First-principles data

## MnCoPtZn (F-43m)
DFT (r2SCAN) results
450 nm reflectance: 54 %
550 nm reflectance: 52 %
633 nm reflectance: 53 %
650 nm reflectance: 52 %